Computed values

Within PBEsol+D3(BJ), the (100) surface of CdZnSSe in Pmn21 (4.0 Å film) is found to have a valence band maximum below the vacuum level of 6.17 eV. The (110) surface plane of Sc2InAlN4 in P4mm, No. 99 (6.7 Å film) was studied in r2SCAN, where its valence band maximum below the vacuum level equals 3.90 eV. The (010) surface plane of GaAlAsSb in Pmc21, No. 26 (21.6 Å film) was studied in TASK, where its valence band maximum below the vacuum level equals 4.81 eV. The (100) surface plane of In3Ga2AsSb4 in Imm2, No. 44 (4.4 Å film) was studied in BEEF-vdW, where its valence band maximum below the vacuum level equals 4.96 eV.